DFT results

LuAgV₄O₁₂ (P1̄) was studied in r2SCAN, where its calculated VBM–CBM gap equals 1.58 eV. Within PBEsol, SnPb2S3 (Immm) (+3% biaxial strain in the (001) plane) is found to have an E_strained − E_unstrained of 13.92 meV atom⁻¹ and an avg. in-plane stress (+ = tension) of 2.898 GPa. Cd2SSe (Pmc21) was studied in PET-OMat-S+D3(BJ) (machine-learned potential), where its mean atomic volume equals 26.9 A^3/atom. Within PBE, ordered Ba₀.₅Sr₀.₅Mg₂Sb₂ (P3̄m1) is found to have a harmonic mean of the directional hole effective masses of 0.222 m_e. FeSi-type osmium monosilicide (P2₁3) was studied in HSE06@PBE, where its calculated VBM–CBM gap equals 0.97 eV. Experiment gives it a band gap of 0.34 eV (direct). Within PBEsol, Li2InSn (Fm-3m) (at 2 GPa) is found to have a Hill shear modulus of 21.86 GPa, an aggregate Young's modulus Y (VRH) of 57.00 GPa, an elastic stiffness coefficient c11 of 60.00 GPa, an elastic stiffness coefficient c12 of 42.56 GPa, an elastic stiffness coefficient c44 of 39.73 GPa and a polycrystalline Poisson's ratio ν (Hill average) of 0.304. ordered BaZr₀.₅Ti₀.₅O₃ (P4/mmm) was studied in PBEsol (remark: without LO-TO splitting), where its top zone-centre optical mode equals 751 cm-1. Pb₂SnTiO₆ (Fm3̄m) was studied in MACE-MPA-0 (machine-learned potential), where its mean atomic volume equals 13.3 A^3/atom. MoTiTe4 (P-3m1) was studied in r2SCAN, where its density of electronic states g(E) within roughly 0.2 eV on either side of the Fermi level equals 0.430 states/eV per atom. SrAgAs (P6₃/mmc) was studied in PBE (remark: without LO-TO splitting), where its top zone-centre optical mode equals 169 cm-1. Ti₂PdZn (P4/mmm) was studied in PBEsol, where its unit cell dimension a equals 3.189 Å, its cell length c equals 5.945 Å, its calculated density equals 7.349 g cm⁻³, its mean nearest-neighbour distance equals 2.696 Å, its d_min(Zn–first shell) equals 2.691 Å and its d_max from Zn to its first coordination shell equals 3.189 Å. Within MACE-MPA-0 (machine-learned potential), PbGa (I4̄m2) is found to have a ΔE_f of 0.15 eV per atom.